Crystal; Symmetry; Theory; Calculated onset above band gap [eV]; Onset of direct absorption at 10 per μm [eV]; Direct absorption at 589 nm [per μm]; Efficiency of an ideal solar cell 0.5 μm thick by direct absorption [%]
PdN2F3; No. 12; r2SCAN+rVV10 shifted to the HSE06 gap; 0.53; 2.74; 0.00; 7.3
PdP3O9; No. 9; r2SCAN shifted to the HSE06 gap; 0.04; 3.69; 0.00; 9.0
BiIn2GaS6; No. 11; r2SCAN shifted to the HSE06 gap+SOC; 0.09; 2.79; 0.00; 11.9
Ti2O3; No. 12; r2SCAN+U shifted to the HSE06 gap; 0.30; 2.81; 0.84; 18.0
Na4Sc3NpSe8; No. 166; r2SCAN shifted to the HSE06 gap; 0.04; 2.26; 4.1; 27.7
La3Tc2O10; C2/m; r2SCAN shifted to the HSE06 gap; 0.12; 1.20; 1.5; 27.0
Tl2Bi2US6; C2/m; r2SCAN+rVV10 shifted to the HSE06 gap; 0.16; 3.58; 0.00; 9.9
ZnP; Pbca; r2SCAN shifted to the HSE06 gap; 0.42; 2.46; 3.7; 18.5
Cs2TiI5Br; No. 107; r2SCAN+rVV10 shifted to the HSE06 gap; 0.13; 2.18; 6.5; 23.9
Ca2Mg2GeSi; No. 99; r2SCAN shifted to the HSE06 gap; 0.11; 1.90; 34; 13.6
Tl4GeSe4; No. 15; r2SCAN+rVV10 shifted to the HSE06 gap; 0.37; 2.16; 6.4; 21.5
Mo3N2Cl11; Pca21; r2SCAN+U+rVV10 shifted to the HSE06 gap; 0.61; 2.65; 1.6; 17.2